Simulation summary

- ordered Sr0.5Ca0.5P (space group P-62m), T = 300 K: r2SCAN+rVV10 frequency below which heat is carried (50%) 62 cm-1, frequency below which heat is carried (90%) 165 cm-1
- Au3Bi4Pr3 (space group I-43d), T = 300 K: r2SCAN+rVV10 frequency below which heat is carried (50%) 22 cm-1, frequency below which heat is carried (90%) 55 cm-1
- hexagonal GST225, T = 300 K: r2SCAN+rVV10 frequency below which heat is carried (50%) 45 cm-1, frequency below which heat is carried (90%) 88 cm-1
- MnCrO3 (space group P-1), at 300 K: r2SCAN+U frequency below which heat is carried (50%) 98 cm-1, frequency below which heat is carried (90%) 247 cm-1
- brannerite-type manganese(II) metavanadate, T = 600 K: r2SCAN+U frequency below which heat is carried (50%) 134 cm-1, frequency below which heat is carried (90%) 688 cm-1
- Sr2ZnGe2OS6 (space group P-421m), at 300 K: r²SCAN frequency below which heat is carried (50%) 37 cm-1, frequency below which heat is carried (90%) 93 cm-1
- FeLiO6Si2 pyroxene (space group P2_1/c), T = 300 K: r2SCAN+U frequency below which heat is carried (50%) 85 cm-1, frequency below which heat is carried (90%) 273 cm-1
- As4CaMg5 (space group P-3m1), T = 300 K: r²SCAN frequency below which heat is carried (50%) 68 cm-1, frequency below which heat is carried (90%) 147 cm-1